Simulation summary

compound	system	theory	remark	change in the vacuum energy level from the adsorbate-free to the adsorbate-covered surface [eV]
hydroxylated wurtzite ZnO(10-10), with 3.0 terminal OH, 3.0 bridging OH and 3.0 H2O per nm² of surface	adsorbed product of the step O-H* + ZnEt2 → O-ZnEt* + C2H6, θ = 0.75 nm⁻²	r²SCAN on r²SCAN+rVV10 geometries	the product may have lower forms	0.00
bare (0001) β-Si3N4	reacted SiH2I2 (split into H2ISi (on N and Si) and I (on Si)), θ = 0.67 nm⁻²	r²SCAN on r²SCAN+rVV10 geometries	the surface is metastable, as it has a lower form; other products may be lower	-0.45
amorphous SiO2 with 4.1 OH per nm²	adsorbed product of the step O-H* + (O)2Zr(C5H5)(NMe2)* → (O)3Zr(C5H5)* + HNMe2 (earlier: ZrCp(NMe2)3 binds at O-H and loses NMe2 as HNMe2, then the grafted group loses NMe2 as HNMe2 to another O-H), coverage 0.69 per nm²	r²SCAN on r²SCAN+rVV10 geometries	one small patch, and a learned potential made the glass; the surface is metastable, as it has a lower form; the product may have lower forms	-0.39
amorphous HfO2 surface with OH at an areal density of 6.7 nm⁻²	intact adsorbed MeNH2, θ = 0.84 nm⁻²	r²SCAN on r²SCAN+rVV10 geometries	one small patch, and a learned potential made the glass	-0.40